Calculated properties

Zn8Ga15SbO32 (space group R-3m) by r2SCANh → mass density 6.24 g/cm3, formation energy with respect to competing phases 49 meV/atom
Al2C2Cr3Ti (space group P3m1, trigonal) by DFT (r2SCAN) → mass density 4.93 g/cm3, formation energy with respect to competing phases 98 meV/atom, E_coh 4.98 eV/atom, total DOS at the Fermi energy 0.37 per eV per atom
As32Cd8Ge8In15Pd (space group I-4, tetragonal) by r2SCAN+rVV10 → mass density 5.62 g/cm3, formation energy with respect to competing phases 37 meV/atom, E_coh 3.11 eV/atom, total DOS at the Fermi energy 0.06 per eV per atom
Mg15HgSn16As16P16 (space group C2) by HSEsol → calculated bandgap 1.60 eV
AuBe (space group P213) by DFT (r2SCAN) → K_0 160 GPa
LaPr7Ni8Bi8 (space group F-43m) by hybrid DFT (HSE06) (remark: 4f moments left out) → net spin moment 0.00 Bohr magnetons per atom
NdRhGe (space group Pnma) by DFT (r2SCAN) → enthalpy of formation -0.96 eV/atom
Ir2Nd2O7(331) surface (space group Fd-3m, cubic) by DFT (r2SCAN) → surface energy per unit area 1.42 J m⁻²
BaBiSb (space group P21/m, monoclinic) by r2SCAN+rVV10 → cell volume per atom 36.3 Å3/atom
Co2Fe8Si(601) surface (space group C2/m, monoclinic) by DFT (r2SCAN) → surface energy per unit area 2.44 J m⁻²
Ag2SiTe4Zn(102) surface (space group I-4, tetragonal) by r2SCAN+rVV10 → surface energy per unit area 0.46 J m⁻²
Mg2O9V4 (space group C2/c, monoclinic) by r2SCAN+U → mass density 4.36 g/cm3